First-principles data

Crystal & Symmetry & Method & Result \\
\hline
YAgAuZn intermetallic & F$\bar{4}$3m & r2SCAN & per-atom electron population of the occupied Zn(3d) states 10; centre of gravity of the occupied Zn 3d states with respect to the Fermi energy -7.52 eV \\
TlBr$_2$Cl & Pnna & r²SCAN+rVV10 & average volume of thallium atoms by Bader partitioning 19.0 Å³; average volume of bromine atoms by Bader partitioning 34.8 Å³; average volume of chlorine atoms by Bader partitioning 30.6 Å³ \\
strontium ruthenium oxide (Sr$_{11}$Ru$_4$O$_{24}$) & I4$_1$/a & r2SCAN & valence-band separation E$_{v1}$ − E$_{v2}$ within the VBM spin channel 0.00 eV \\
Ag7SeS2F2 & Imm2 & r2SCAN & optical absorption per unit volume of a small spherical particle in water between 400 and 700 nm 7.4 μm²/μm³; optical absorption per unit volume of a small spherical particle in water between 700 and 1350 nm 8.9 μm²/μm³ \\
Lu3Ni8Al & P63/mmc & r2SCAN & unscreened Drude plasma energy 2.44 eV; minimum unscreened ħω_p over polarizations 2.10 eV; lowest bulk plasmon energy 14.09 eV; plasmonic quality factor −ε$_1$/ε$_2$ at 633 nm 0.26; solar-weighted absorptance of an optically thick sample 37 %; light transmittance τ$_v$ of a 10 nm layer 22 % \\
calcium lead magnesium chloride (CaPbMgCl$_6$) & P$\bar{3}$1c & HSE06 & calculated bandgap 5.22 eV \\
VPd$_4$Au intermetallic & Pmmm & r2SCAN & bulk modulus 178 GPa \\
erniggliite (Tl$_2$SnAs$_2$S$_6$) & - & r²SCAN+rVV10 shifted to the HSE06 gap & refractive index in the long-wavelength limit 2.77; high-frequency relative permittivity 7.69; refractive index at 589 nm 3.26; long-wavelength Δn 0.153; birefringence value (Δn) at λ = 589 nm 0.228; direct absorption onset at α = 1 μm⁻¹ 1.93 eV \\
niobium cobalt aluminum carbide (Nb$_3$CoAl$_2$C) & Fd$\bar{3}$m & r2SCAN & volume 13.9 Å^3/atom \\
Ti$_2$Ta$_5$ intermetallic & I4/mmm & r2SCAN & Fermi-level density of states 1.30 per eV per atom \\
magnesium iron scandium oxide (MgFeScO$_4$) & Imma & HSE06 & calculated bandgap 4.24 eV \\
YAg2Si2 & I4/mmm & r2SCAN & enthalpy of formation -0.42 eV atom⁻¹ \\
manganese nitride (MnN) & P6$_3$/mmc & r2SCAN & enthalpy of formation -0.46 eV atom⁻¹ \\
Ti$_3$Pd$_{12}$Zn intermetallic & P4/mmm & r2SCAN & unscreened plasma frequency 2.98 eV; root-mean-square Fermi velocity 3.25 ×10⁵ m/s; interconnect figure of merit ρλ 21.2 ×10⁻¹⁶ Ω m²; smallest intraband plasma frequency 2.07 eV; largest principal plasma frequency 3.35 eV; ρλ product along the best axis 17.9 ×10⁻¹⁶ Ω m² \\
La$_4$CoIn intermetallic & C2/m & r2SCAN & avg. Bader charge (La) 0.79 e; avg. Bader charge (Co) -1.36 e; avg. Bader charge (In) -1.80 e \\
Mg$_2$RhGa$_3$ intermetallic & P6$_3$/mmc & r2SCAN & Fermi-level density of states 0.35 per eV per atom \\